Computed values

Calculations on B₂AsP (Cm) with r²SCAN+D3(BJ) yield an average ε_∞ of 8.936 and an isotropically averaged refractive index n(λ → ∞) of 2.989.